{"formula": "Al2Zn2Sm (112)", "sg": "I4/mmm", "xc": "RPBE", "DFT-RPBE adsorption energy Ead of molecularly adsorbed CO2 [eV]": -0.16}
{"formula": "Cu4S3I (010)", "sg": "Pmn2_1", "xc": "the study of adsorption in HSE06+D4 (starting from r2SCAN+rVV10's structures)", "E_ads of CO (HSE06+D4) [eV]": -0.57}
{"formula": "V4FeNiO12", "sg": "P2/m", "xc": "r²SCAN", "calculated Eg [eV]": 0.0}
{"formula": "AlCu2Tm6", "sg": "Immm", "xc": "r2SCAN+rVV10", "average volume per atom [A^3/atom]": 24}
{"formula": "MnSc15C8", "sg": "P3m1", "xc": "r²SCAN", "E_form [eV/atom]": -0.5}
{"formula": "GaAu2Mg (10-10)", "sg": "P6_3/mmc", "xc": "r²SCAN", "γ_surf [J/m^2]": 1.1}
{"formula": "SrCoGa4", "sg": "Pmma", "case": "compare: mixture", "xc": "GGA-PBEsol", "V0 (PBEsol) [A^3/atom]": 17.91, "E_f (PBEsol) [eV/atom]": -0.410}
{"formula": "pyrochlore Bi2Sn2O7", "sg": "Fd-3m", "xc": "HSE", "E_form [eV/atom]": -1.4}
{"formula": "PdBi2O4 (001)", "sg": "P4/ncc", "xc": "r²SCAN", "γ_surf [J/m^2]": 0.5}
{"formula": "Pb3TlY2 (010)", "sg": "Cmmm", "xc": "r²SCAN", "γ_surf [J/m^2]": 0.7}
{"formula": "MoCa3O6", "sg": "R-3", "xc": "r2SCAN+rVV10", "calculated density [g/cc]": 3.80, "E_hull (compound itself excluded from the hull) [meV/atom]": 2, "cohesive energy Ec [eV/atom]": 5.95}
{"formula": "Ni2V2NbTa", "sg": "Amm2", "xc": "r²SCAN", "calculated density [g/cc]": 9.90, "E_hull (compound itself excluded from the hull) [meV/atom]": 16, "cohesive energy Ec [eV/atom]": 5.70, "electronic density of states at the Fermi level N(EF) [per eV per atom]": 0.85}